## N on O's site with added F near the interface of amorphous SiO₂ on amorphous InGaZnO₄ (model 2), within non-crystalline InGaZnO₄, 3.5 Å from interface no. 1
TASK results
remark: one site in one model; a metastable level in HSE06; the glass itself may hold the carrier; its depth differs with its charge; the same calculation in HSE06 missed its lab check
transition level above valence band of amorphous InGaZnO4 (-1/-2): 0.55 eV

## substitutional Mg on an Al site near the amorphous Al₂O₃/amorphous InGaZnO₄ interface, distance to interface 2 = 0.5 Å, in a-Al₂O₃, O coordination number 4
HSE06 hybrid DFT results
remark: one site in one model; a metastable level; involves a charge at which the stack's own anions bond to each other; not converged with the cell's size; this method missed its lab check
transition level above valence band of amorphous InGaZnO4 (+1/0): 1.23 eV
transition level below conduction band of amorphous InGaZnO4 (+1/0): 1.40 eV
transition level above valence band of amorphous Al2O3 (+1/0): 1.08 eV
transition level below conduction band of amorphous Al2O3 (+1/0): 4.36 eV